Computed values

Al_Hf–V_O complex at the 180° (010) domain wall in orthorhombic Pca2_1 Hf0.5Zr0.5O2 (tetragonal distortion pattern retained, polar layers in registry, alternating cation planes along [001], q = +1, defect pair at fractional coordinates (0, 0, 0) and (-0.25, -0.25, -0.25) of the nonpolar parent, 3-coordinate O site, 53 Å² of wall per pair) was studied in r2SCAN on r2SCAN+rVV10 geometries (remark: not checked against measurements; the defect partly reverses its neighbours; uncorrected for its images' field, which can attract the wall), where its abs(E_domain 1 − E_domain 2) of the defect equals 0.612 eV. substitutional La on the Hf site paired with one oxygen vacancy at the head-to-tail 90° (011) domain wall in Pca2₁ HfO2 (a twin that exchanges b and c, by the operation (a,c,b), charge +1, defect at (0, 0, 0) and (0.25, -0.25, -0.25) of the non-polar parent's cell, 3-fold O site, one defect per 74 Å² of wall) was studied in HSE06 on r2SCAN+rVV10 geometries (remark: not checked against measurements; the periodic cell distorts the wall's potential step; uncorrected for its images' field, which can attract the wall), where its abs(E_domain 1 − E_domain 2) of the defect equals 0.001 eV. Within r2SCAN on r2SCAN+rVV10 geometries, substitutional lanthanum at the Hf site in the 180° polarization domain wall lying on (010) in Pca2_1 Hf0.5Zr0.5O2 (with the tetragonal pattern kept and the polar layers in register, cations ordered in planes that alternate along c, at -2% biaxial strain across the polar axis, charge -1, defect at (0, 0, 0) of the non-polar parent's cell, one defect per 53 Å² of wall) (remark: not checked against measurements; the periodic cell distorts the wall's potential step; uncorrected for its images' field, which can attract the wall) is found to have an abs(E_domain 1 − E_domain 2) of the defect of 0.017 eV.